DFT results

Crystal & Space group & System & Functional & Remark & Result & measured \\
\hline
TaPO5 & C2/c & Sn substituting for P, 1 in 4 & r2SCAN & doubtful & substitution energy 6.06 eV & - \\
Li₂NaH₃ & P3̄m1, #164 & (101̄0) facet, 5.3 Å film & PBEsol & - & γ_surf 0.68 J/m^2 & - \\
wurtzite GaN & P63mc & (11-20) surface, 8.0 Å film & PBE0@PBE & - & computed energy band gap 3.72 eV & bulk GaN (wurtzite, P63mc): band gap 3.4 eV (at Γ) \\
ZnCdMg₂O₄ & P3m1, #156 & - & MACE-MPA-0+D3(BJ) (machine-learned potential) & - & elastic constant C44 24.78 GPa; VRH Poisson's ratio 0.379; longitudinal sound velocity vl (polycrystalline) 5.803 km s⁻¹; polycrystalline shear wave velocity 2.566 km s⁻¹; elastic Debye temperature θD 366.6 K & - \\